DFT results

Within DFT (PBEsol), the band of the skeletal bend at N bonded to two C, Hf and Zn (mixed with the skeletal bend at Hf bonded to three N and O; Zn-N stretch of N bonded to two C, Hf and Zn; one mode per cell) at the reacting site after the step Zn-O-H* + Hf(NMe2)4 → Zn-O-Hf(NMe2)3* + HNMe2 (earlier: ZnMe2 binds at O-H and loses Me as CH4, then H2O replaces the grafted group's Me with OH, releasing CH4) on Q³ α-cristobalite SiO₂(101) surface (4.9 SiOH nm⁻²) (1.6 nm² cell) (remark: not checked against measurements; the product may have lower forms) is found to have an IR intensity per cell with the field normal to the surface of 2.0 km/mol.